Within PBEsol on r²SCAN+rVV10 geometries, a freestanding ZrO₂ membrane with (011) faces and 8 cation layers, derived from the polar oIII polymorph (Pca2_1) (P ∥ c, 1 H₂O(ads) per face and 1 H⁺ transferred (+ face → − face) per 38 Å² cell) (remark: not checked against measurements; the bare film is only metastable) is found to have a ΔE per cell for H₂O uptake by the bare film (ΔE < 0 is favorable) of -4.014 eV.
a free-standing (001) slab of tetragonal (P42/nmc) Hf₀.₅Zr₀.₅O₂ with 6 cation layers (indexing cell 3.6 × 3.6 × 5.2 Å, alternate-plane Hf/Zr order, adsorbate per face: 2 O as peroxide per 26 Å²) was studied in LDA on r²SCAN+rVV10 geometries (remark: not checked against measurements; the bare film is only metastable; it may have no barrier to the lower form; only metastable), where its energy of the peroxide-bearing film minus that of the bare film and the O₂ consumed, per added O equals -0.085 eV.
a free-standing (100) film of 6 cation layers cut from antipolar orthorhombic (Pbca) HfO2 (indexed on a 10.0 × 5.2 × 5.0 Å cell, with 2 × (O added as a peroxide) on each face per 26 Å² cell) was studied in one-shot HSE06 on r²SCAN+rVV10 orbitals and geometries (remark: not checked against measurements; the bare film is only metastable), where its energy of the peroxide-bearing film minus that of the bare film and the O₂ consumed, per added O equals 0.306 eV and its Δ(E_vac − E_VBM) relative to the bare film (bulk VBM, mean of the two faces) equals 1.07 eV.